m-hafnium dioxide, Hf-site Al neighboring Hf-site W, charge -2, spin 3/2, about C1 symmetry, nucleus: Hf with 7 O at 1.99 to 2.29 Å, 3.83 Å from the atom with the most spin by HSE06 (remark: hardly checked against measurements for such a metal; the isotropic part lacks core polarization) => isotropic ¹⁷⁷Hf hyperfine coupling a 5.61 MHz, axial ¹⁷⁷Hf hyperfine coupling b (A∥ = a + 2b) -0.34 MHz
HfZrO4 (hafnium zirconate) [Pc], Hf-site La neighboring Hf-site Ta, polar orthorhombic phase, Hf and Zr in alternate (001) planes, charge +1, spin 1/2, about C1 symmetry, nucleus: Hf with 7 O at 2.03 to 2.26 Å, 2.1 Å from the atom with the most spin by r2SCAN on HSE06 geometries (remark: a lower, rearranged state exists; the isotropic part lacks core polarization) => isotropic ¹⁷⁷Hf hyperfine coupling a -21.8 MHz, axial ¹⁷⁷Hf hyperfine coupling b (A∥ = a + 2b) -0.84 MHz